Calculated properties

Lu on Hf's site next to interstitial F in monoclinic HfO2 [P21/c] (charge -2, atom: Lu with 7 O at 2.17 to 2.41 Å and 1 F at 2.44 Å, part of the defect) was studied in HSE06 ΔSCF on r²SCAN geometries (remark: such values missed their lab check, which had only other elements), where its core-level Lu 4d binding-energy shift (relative to Lu on Hf's site at charge -1) equals 0.11 eV.